Q: What does r2SCAN+rVV10 give for ULi2Cs2S4 in No. 12?
A: The depth of the opposite-spin VBM below the overall VBM is 1.36 eV.